Calculated properties

According to PBE, a (110)-oriented surface of tetragonal ruthenium nickel germanide (RuNiGe<sub>2</sub>) in P4/mmm, #123 (thickness t = 4.3 Å) has an average DOS within approximately ±0.2 eV of the Fermi level of 0.650 states/eV per atom.
At the r2SCAN level, tetragonal sodium iron arsenide (NaFeAs) in P4/nmm, #129 (remark: doubtful) shows an average DOS within approximately ±0.2 eV of the Fermi level of 0.462 states/eV per atom.